Computed values

Formula, System, Method, Remark, Kinetic energy of the projectile (at 0.8 fs) [eV], Kinetic energy of the projectile (at 5 fs) [eV], Kinetic energy of the projectile (at 9.2 fs) [eV], Kinetic energy of the projectile (at 13.4 fs) [eV], Kinetic energy of the projectile (at 17.6 fs) [eV], Kinetic energy of the projectile (at 21.9 fs) [eV]
Si(100)-(2×1):F with one F per dimer Si atom, "one impact of a neutral 50 eV Ar atom, angle of incidence 55° (normal = 0°), 1.84 Å from F 1.5 Å above the top and 1.23 Å from F 1.5 Å above the top, 0 K, depth below the topmost host atom, negative for positions above it", r2SCAN molecular dynamics, "one trajectory, not a mean", 50.02, 50.00, 49.90, 49.45, 48.26, 47.45